Simulation summary

crystal, space group, functional, result
rhombohedral AgNiF₃, No. 148, r2SCAN+U, net magnetization 0.35 T
tetragonal Sc₄RuIr, No. 123, DFT-r2SCAN, mean Bader atomic volume of scandium 14.5 Å3; mean Bader atomic volume of ruthenium 31.1 Å3; mean Bader atomic volume of iridium 32.4 Å3
rhombohedral HfZrCTe, No. 160, DFT-r2SCAN, CIELAB lightness 70; a* coordinate in CIELAB color space 2; b* coordinate in CIELAB colour space 4; metric chroma C*_ab 5
cubic ZrRhZnIn, No. 216, DFT-r2SCAN, interband imaginary permittivity ε″ at 3 eV 16; interband imaginary permittivity ε″ at 5 eV 10
monoclinic Cs₃La₂DySe₆, No. 12, r2SCAN+rVV10 shifted to the HSE06 gap, refractive index at 589 nm normal to the ab plane 2.32; refractive index along the b axis at 589 nm 2.43; index of refraction along a at a wavelength of 589 nm 2.43
tetragonal InAsO₄, No. 88, DFT-r2SCAN, atomic volume 11 Å^3/atom
cubic FrPdF₃, No. 221, DFT-r2SCAN, net spin moment 0.0 Bohr magnetons per atom
tetragonal MnRh₂Ir, No. 139, DFT-r2SCAN, formation energy -0.2 eV atom⁻¹